(101) surface of α-cristobalite SiO2 with a single-silanol density of 4.9 nm⁻², C atom (in C3H9O4Si; bonded to 2 H, O and C) of the adsorbed product of the step O-SiHMe(OEt)* + O3 → O-SiMe(OEt)(OOOH)* (earlier: SiHMe(OEt)2 binds at O-H and loses OEt as EtOH), adsorbed at a surface density of 0.61 × 10¹⁴ per cm² | PBEsol ΔSCF on r2SCAN+rVV10 geometries (remark: not checked against measurements; the product may have lower forms) | core-level C 1s binding-energy shift (relative to C bonded to 2 H, O and C in gaseous SiHMe(OEt)2) 0.21 eV
amorphous Al2O3 surface with F at an areal density of 7.2 atoms/nm², C atom (bonded to 3 H and N; one of 4 alike) of intact adsorbed SiMe2(NMe2)2, adsorbed at a surface density of 0.90 × 10¹⁴ per cm² | HSE06 ΔSCF on r2SCAN+rVV10 geometries (remark: not checked against measurements; one small patch, and a learned potential made the glass; the surface is metastable, as it has a lower form) | C 1s photoemission peak shift on the binding-energy scale, taking C coordinated to 3 H and one N in vapor-phase SiMe2(NMe2)2 as zero 1.58 eV
bare monoclinic HfO2(001), C atom (in C2H5O; bonded to 3 H and C) of reacted Si(OEt)4 (split into C6H15O3Si (on Hf and O) and C2H5O (on Hf)), coverage 0.95 per nm² | HSE06 ΔSCF on r2SCAN+rVV10 geometries (remark: not checked against measurements; the surface is metastable, as it has a lower form; other products may be lower) | ΔEB(C 1s) versus C bonded to 3 H and C in Si(OEt)4 vapour 0.10 eV